First-principles data

compound  space group  system  theory  remark  result
solid Rh(acac)(C2H4)2  -  molecular crystal, space group Pnma, 4 formula units per primitive cell  rev-vdW-DF2  this method missed its lab check on differences between like compounds  zero-point energy change on sublimation -3.4 kJ mol⁻¹
wet-etch reaction in which HF in water breaks the Si-Si bond of silicon modeled as a SiH2(OH)-SiH2SiH3 cluster  -  3 further explicit waters, etchant at 1 mol/L, an alternative to the lowest path found, associative path  PBE0-D3(BJ)/SMD//B3LYP-D4  this method missed its lab check  Gibbs free energy barrier at 25 °C (largest rise from the reactants or any preceding minimum) 82.2 kJ mol⁻¹
formation of the Mo(OAc)2⁻ product ion from gas-phase Mo(OAc)3⁻ by OAc loss  -  -  ωB97M-V//ωB97X-D3(BJ)  not checked against measurements; a ground state's spin is unsure  reaction energy for dissociation at 0 K 4.72 eV
low-density amorphous InGaZnO4 (5.24 g/cm³)  -  O atom (bonded to 1 In, 1 Ga and 2 Zn; 3.99 Å from the defect) at interstitial H (charge -1; as a hydroxyl; nearest metals Ga at 2.4 Å, Zn at 2.5 Å, Ga at 3.1 Å, Ga at 3.6 Å and Zn at 3.6 Å)  HSE06 on r²SCAN geometries  such values missed their lab check; a learned potential made the glass; it may ionize in a larger cell; metals trap two of the electrons, and in HSE06 such forms are almost never as stable as charge +1; includes a lasting rearrangement of the glass  electric quadrupole coupling constant C_Q of the O-17 nucleus -2.00 MHz
amorphous In-Ga-Zn-O (In:Ga:Zn = 5:1:3)  -  In atom (bonded to 5 O at 2.09 to 2.18 Å), defect-free, quenched sample 1  HSE06 on r²SCAN geometries  such values missed their lab check, which had only other elements; a learned potential made the glass  ¹¹⁵In C_Q 303 MHz
cubic NiSi2  Fm-3m  shear displacement by [100] across the (001) plane, between atomic planes 1.39 Å apart, under 2% compressive biaxial strain in the plane  r²SCAN  not checked against measurements  unstable stacking-fault energy, also relaxed sideways 1694 mJ/m²; position of the unstable stacking fault as a fraction of the slip vector (normal and lateral relaxation) 0.38
subsurface interstitial H under the Pd(111) surface  -  1.7 H atoms/nm², most stable site 2.15 to 4.3 Å deep  RPBE on rescaled rev-vdW-DF2 geometries  the same calculation in rev-vdW-DF2 missed its lab check on pure metals  ΔE_abs for ½ H2(g) → H(abs) (exothermic negative) 0.06 eV; energy relative to the H adatom 0.49 eV
clean β-Si3N4(0001) slab  -  surface Si atom (bonded to 3 N, and to O of the adsorbate; 0.2 Å below the adsorbate-free surface's top heavy atom; one of 2 alike) beside reacted acetylacetone (enol) (split into C5H7O2 (on N and Si) and H (on N)), coverage 0.67 per nm²  r²SCAN+rVV10  the surface is metastable, as it has a lower form; other products may be lower  shortest Si–N bond length 1.69 Å; longest Si–N bond length 1.80 Å; Si(surface)-O(adsorbate) bond distance 1.62 Å
perovskite polymorph of SrZrO3  -  (001) film at +2% biaxial strain, space group Pnma, pseudocubic axes a ≤ b, single domain at 0 K and fixed strain  LDA  not checked against measurements  minimum eigenvalue of the total (electronic + ionic) dielectric tensor 30.7; intermediate principal static dielectric constant 38.5; max. principal static k-value 49.8
the reaction TiCl3* → TiCl2* + Cl* on Al-terminated γ-TiAl(110)  -  -  harmonic transition-state theory on optB88-vdW//rev-vdW-DF2  the same calculation in rev-vdW-DF2 missed its lab check on barriers  lg(k_fwd/s⁻¹) at 200 °C 8.7; lg(k_fwd/s⁻¹) at 300 °C 9.4; lg(k_fwd/s⁻¹) at 400 °C 9.9; log10 of the reverse rate coefficient in s⁻¹ per surface site at 300 °C, for unit coverages of the reacting species 11.9
the gas-phase reaction GaMe2(NHEt) → GaMe2 + NHEt  -  -  ωB97M-V//PBE0-D3(BJ)  not checked against measurements  ΔH_diss(298 K) of the bond 358.7 kJ mol⁻¹; reaction Gibbs energy, ΔrG, at T = 298 K and p = 1 bar 307 kJ mol⁻¹; reaction Gibbs energy, ΔrG, at T = 500 K and p = 1 bar 270 kJ mol⁻¹; reaction Gibbs energy, ΔrG, at T = 700 K and p = 1 bar 233 kJ mol⁻¹
Ge-for-Zr substitution at the (010)-plane 180° ferroelectric domain wall in o-phase (Pca2_1) ZrO2  -  with the tetragonal pattern kept and the polar layers in register, charge 0, defect at (0, 0, 0) of the non-polar parent's cell, one defect per 54 Å² of wall, wall moving with oxygen staying in its cation tetrahedron  r²SCAN on r²SCAN+rVV10 geometries  not checked against measurements; the wall slides freely from some places  Ea for the wall step through the defect, easier direction 0.004 eV; Eb (wall step through the defect, harder direction) 0.260 eV; overall DW propagation barrier across the defect site (easier direction) 0.724 eV; largest overall uphill energy for the domain wall to get past the defect, harder of the two directions 0.724 eV
IrF6 adsorbed on the Ir (211) facet  -  -  optB88-vdW//rev-vdW-DF2  the same calculation in rev-vdW-DF2 missed its lab check on binding energies; some starts fell apart, so it may be short-lived  G_ads (harmonic), 10 Pa, 200 °C -1.82 eV; G_ads (harmonic), 10 Pa, 300 °C -1.57 eV; G_ads (harmonic), 10 Pa, 400 °C -1.33 eV
amorphous SiO2 with 4.1 OH per 100 Å² of surface  -  reaction [C11H19O2]* + Ru(EtCp)2 → EtCp* + [C11H19O2]Ru(EtCp) (Ru(EtCp)2 = bis(ethylcyclopentadienyl)ruthenium) at a full inhibitor layer of 2,2,6,6-tetramethyl-3,5-heptanedione (enol) (bound by Hthd + OH* → C11H19O2* + H2O; 1.4 per nm²), 1.45 nm² cell, gas at 10 Pa  transition-state theory on optB88-vdW//r²SCAN+rVV10  not checked against measurements; a structure isn't fully relaxed; from a constrained structure, not a true saddle; one patch of a glass that a learned potential made; the reference layer relaxed to a lower form; the slab has a lower form; with estimated vibrations  log10(k/s⁻¹) from the adsorbed state at 250 °C -65.8
cleavage of bromine from surface-bound Al(C2H5)Br, with Al(C2H5) and Br both staying adsorbed, on Al3Ti(110) terminated by aluminum  -  -  r²SCAN+rVV10//rev-vdW-DF2  this method puts whole depositions too far uphill  energy of reaction with all species adsorbed separately 0.21 eV
adlayer of TiCp on Si-terminated TiSi(210) (axes b < c < a)  -  1.95 nm² cell  optB88-vdW//rev-vdW-DF2  not checked against measurements  average formation energy per adsorbed species at 3.6 per square nanometre, referred to solid titanium and the gases CH4 and H2 4.17 eV
Si  -  vacancy–fluorine complex (v_Si–F_i), net spin 0 μB at charge +1 and 1 μB at charge 0  HISS  -  configuration coordinate displacement ΔQ for the +1/0 transition 6.08 amu^½ Å; largest single-atom relaxation between charge states +1 and 0 0.69 Å
isolated N⁰–Sr⁰ atom pair  -  lowest electronic state found, relative to the separate atoms  scalar-relativistic CCSD(T)  not checked against measurements  interaction energy ΔE_int at 1.8 Å -0.327 eV; interaction energy ΔE_int at 2 Å -0.688 eV
hexagonal LaTiGe3  P6_3/mmc  r2SCAN structure  LAK + Boltzmann transport with a constant mean free path  the same calculation in r2SCAN missed its lab check  apparent carrier concentration from the magnitude of the mean Hall coefficient at 295 K 1.24 ×10²² cm⁻³; μH/λ at 295 K (mean free path λ in nm) 1.54 cm² V⁻¹ s⁻¹
cubic BAs  F-43m  Tl replacing B at the coherent twin interface with (111) twin plane, a rotation twin, charge 0  HSE06 on r²SCAN geometries (VASP)  not checked against measurements  E_seg at the site nearest the fault plane, negative for binding -0.178 eV
phosphorus at the coincidence-lattice interface of molybdenum (110) with the titanium-terminated (111) face of TiN  -  one solute atom per 0.98 nm², matched at 14:13 surface cells, rotated by 0.8°, TiN strained by 0.2% and -2.7%  PBEsol  the same calculation in r2SCAN missed its lab check; an idealized interface, with no sites tried inside the TiN  free-surface minus interface segregation energy per solute atom (Rice-Wang, negative = embrittling), with the solute on the TiN fracture surface -1.10 eV
polar orthorhombic (Pca21) Hf0.5Zr0.5O2 with Ba on 3.12% of the cation sites and compensating vacancies on 1.56% of the O sites  -  (111) film at +1% biaxial strain, one quasi-random Zr16Hf15BaO63 cell  r²SCAN+rVV10  -  unit-cell volume per cation site 34.21 Å3; mean polar shift of the anions from ideal fluorite positions 0.281 Å; mean in-plane stress (tensile positive) 3.3 GPa
Si vacancy near the interface of SiO2 on 4H-SiC(11-20)  -  2.2 Å into the 4H-SiC from interface 2, at a site bonded to 4 C  HISS  one site in one model; the defect moves or rebonds away from this site; includes a wider rearrangement of the stack; the same calculation in HSE06 missed its lab check  +2/+1 CTL referenced to the 4H-SiC VBM 1.35 eV; +1/-1 CTL referenced to the 4H-SiC VBM 2.67 eV
fluorinated monoclinic HfO2(001) surface bearing 7.6 bridging F/nm², after 5.7 O/nm² were each substituted by 2 F  -  1.05 nm² cell  HSE06//r²SCAN+rVV10  the starting surface has a lower form  E_VBM − E_vac of the slab -10.14 eV; conduction band minimum of the slab relative to vacuum -4.25 eV